crystal & system & functional & remark & log10 of the uptake rate on Mo(110) over that on bare Al2O3 (400 °C) \\
\hline
bare Mo(110) versus bare amorphous Al2O3 & initial uptake of MoCl5 after the inhibitor aniline (100 Pa; a full layer wherever it stays), precursor pressure at the surface 10 Pa & transition-state theory on rev-vdW-DF2//r²SCAN+rVV10 (no better than guessing on published processes) & this method missed its lab check on sticking probabilities; first steps on ideal surfaces, not a film's selectivity; one patch of a glass that a learned potential made; this approach missed its lab check on selectivity; uptake on bare Al2O3 may be too high & -3.4 \\